First-principles data

compound, symmetry, system, method, surface energy [J/m2]
orthorhombic Sn4Pt (001) surface, "Ccce, #68", 9.6 Å thick, r2SCAN, 0.65
rhombohedral ordered Ga0.5Al0.5N (11-20) surface, "R3m, #160", 4.7 Å thick, PBE, 2.04